Relaxed structures from a DFT study of the reaction SiH2I2* → SiHI2* + H* on Si-terminated Mo3Si(110) precovered with 17.0 O per nm²

They can include metastable forms and reference structures, such as a clean host or a free molecule. Learned potentials proposed many of the starting structures, and made any amorphous part.

A slab (Mo48O23Si24), relaxed in rev-vdW-DF2 with the first 32 atoms held:
95
Lattice="11.9807 0 0 -3.9936 11.2955 0 0 0 25" pbc="T T F"
Si 5.99 0 6
Si 9.984 1.412 6
Si 1.997 2.824 6
Si 5.99 4.236 6
Si -1.997 5.648 6
Si 1.997 7.06 6
Si 5.99 8.472 6
Si -1.997 9.884 6
Mo 0.499 0.706 6.865
Mo 3.494 0.706 6.865
Mo -0.499 3.53 6.865
Mo 8.486 3.53 6.865
Mo 4.493 6.354 6.865
Mo 7.488 6.354 6.865
Mo 0.499 9.178 6.865
Mo 3.494 9.178 6.865
Mo 7.987 0.706 7.729
Mo 5.99 2.118 7.729
Mo 3.994 3.53 7.729
Mo 1.997 4.942 7.729
Mo 0 6.354 7.729
Mo -1.997 7.766 7.729
Mo 7.987 9.178 7.729
Mo 5.99 10.589 7.729
Mo 1.498 2.118 8.594
Mo 10.483 2.118 8.594
Mo 6.489 4.942 8.594
Mo 9.485 4.942 8.594
Mo 2.496 7.766 8.594
Mo 5.491 7.766 8.594
Mo -1.498 10.589 8.594
Mo 1.498 10.589 8.594
Si 7.978 11.259 9.336
Si 4.015 1.401 9.371
Si 0.009 4.323 9.435
Si 4.002 5.603 9.44
Si -0.007 8.504 9.43
Si 4.019 9.935 9.449
Si 7.982 2.811 9.458
Si 7.951 7.048 9.484
Mo 2.497 3.573 10.285
Mo 1.472 6.318 10.337
Mo 9.53 0.648 10.42
Mo 5.441 3.479 10.386
Mo -1.492 6.411 10.386
Mo 6.469 9.251 10.434
Mo 6.583 0.722 10.484
Mo -2.625 9.169 10.457
Mo 0.07 2.209 10.911
Mo 3.984 7.699 10.999
Mo 2.035 0.692 11.067
Mo 10.058 3.563 11.071
Mo 0.004 10.574 11.058
Mo 2.174 9.217 11.33
Mo 8.022 4.914 11.375
Mo 5.878 6.184 11.352
Mo 4.333 1.958 11.999
Mo 7.853 2.262 12.047
Mo -0.249 7.957 11.998
O 11.028 0.792 12.07
Mo 3.243 4.955 12.077
Mo 8.184 7.544 12.084
Mo 0.621 4.896 12.198
O 5.421 0.261 12.317
O -2.828 10.532 12.261
Mo 4.739 10.931 12.632
Mo 7.224 10.09 12.664
O 2.634 1.254 13.034
O 9.733 2.83 13.039
O -0.559 9.865 12.989
Si 1.376 2.337 13.124
Si 5.722 3.786 13.062
O 1.404 8.402 13.117
O 3.106 10 13.092
O 7.344 3.927 13.206
O 4.966 5.214 13.225
O 8.853 5.865 13.15
O 6.514 7.023 13.159
Si -2.053 9.169 13.18
Si -1.518 6.103 13.261
Si 2.709 7.401 13.279
Si 5.116 7.93 13.302
O 2.036 3.766 13.451
O 2.003 5.969 13.483
Si 10.695 1.628 13.569
O 7.52 1.036 13.652
O 5.012 2.533 13.827
O 8.427 8.836 13.831
O 5.701 9.37 13.783
O -0.563 5.003 13.909
O -1.265 7.68 13.878
Si 2.182 11.29 13.978
O 9.948 0.366 14.208
O 0.187 1.919 14.213
O 3.908 7.591 14.401
